DFT results

## BiSrS2F in P4/nmm, no. 129, atomically thin sheet, 1 layer
r2SCAN+D3(BJ) results
CBM depth below vacuum: 4.15 eV

## SnTiSe4 in Imma, no. 74, (1 1 0) surface, 10.4 Å film
GGA-PBE results
E_vac − E_VBM: 5.68 eV

## SnMn3, (0001) slab, about 8 Å thick
vdW-DF-C09 results
density of electronic states g(E) within roughly 0.2 eV on either side of the Fermi level: 1.234 states/eV per atom
spin polarization near the Fermi level: 1.69 %
largest local magnetic moment (spin contribution): 2.766 μB

## tetragonal MoO2, (0 0 1) surface, 7.9 Å film
MACE-MPA-0 (machine-learned potential) results
surface energy: 1.79 J/m^2

## ZnNiZr2Ge2 in Immm, no. 71
SevenNet-l3i5 (machine-learned potential) results
cell volume per atom: 16.7 Å3/atom

## YNbB4 in Pmmm, Ta substituting for Nb, 1 in 4
optB88-vdW results
density of electronic states g(E) within roughly 0.4 eV on either side of the Fermi level: 0.145 states/eV per atom

## AlBNP in P3m1, no. 156, neutral N-site vacancy, under -1% of biaxial strain in the (0001) plane (on the ordered crystal's own axes), 36-atom cell
GGA-PBE results
remark: doubtful
total spin moment ms of the cell: 0.480 μB
largest local magnetic moment (spin contribution): 0.075 μB

## hcp Ir in P63/mmc, no. 194, (0001) surface, 6.7 Å film
MEAM (force field) results
surface energy: 2.75 J/m^2